First-principles data

With r2SCAN, we obtain for AcRh2O6 (P-31m) a distance to the next valence band of its spin of 0.03 eV.
With r2SCAN, we obtain for the Mg-Zn-In compound Mg₅ZnIn (P4/mmm) an absorption of a small sphere in water (400 to 700 nm) of 8.3 μm²/μm³ and an absorption of a small sphere in water (700 to 1350 nm) of 2.6 μm²/μm³.